DFT results

| Compound | Space group | Method | Remark | Mixing energy relative to ZrO$_2$ and HfO$_2$ in the P4/nbm structure [meV per atom] |
|---|---|---|---|---|
| hafnium zirconium oxide (HfZrO$_4$) | P4/nbm | MACE-MPA-0 (machine-learned potential) | doubtful: the cell and its end members may not have kept one structure | 5.976 |
| hafnium zirconium oxide (HfZr$_3$O$_8$) | P422 | B3PW91 | doubtful: it includes the strain energy of another functional's geometry | 2.119 |